Crystal & Functional & Relative increase in electrical resistivity with temperature at 300 K [% per K] & Electrical resistivity at 77 K [uOhm cm] & ρ$_{wire}$ (8 nm, 300 K, best of three axes) [uOhm cm] & Electronic mean free path λ at T = 300 K weighted by contribution to the current [nm] & Transport relaxation time τ$_{tr}$ (Drude model, 300 K) [fs] & κ$_{el}$ at 300 K from the Wiedemann–Franz relation [W/mK] \\
\hline
hexagonal niobium disilicide & DFT (r2SCAN) & 0.41 & 2.5 & 33 & 8.0 & 13 & 24 \\